Simulation summary

1. BaAs2O6 in No. 193: r2SCAN rms displacement of Ba along c at 298 K 0.071 Å, square root of the mean-square displacement (MSD) of Ba along an axis normal to c at 298 K 0.087 Å, rms displacement of As along c at 298 K 0.074 Å, square root of the mean-square displacement (MSD) of As along an axis normal to c at 298 K 0.058 Å, rms displacement of O along c at 298 K 0.086 Å, square root of the mean-square displacement (MSD) of O along an axis normal to c at 298 K 0.078 Å
2. Sr3SbN in No. 194, at 300 K: r²SCAN+rVV10 lattice contribution to the thermal conductivity along a within one grain of size 100 nm 1.1 W/m·K, single-grain lattice thermal conductivity κl (b axis, 100 nm grain) 1.1 W/m·K, lattice thermal conductivity along the c axis within a single 100 nm grain 4.9 W/m·K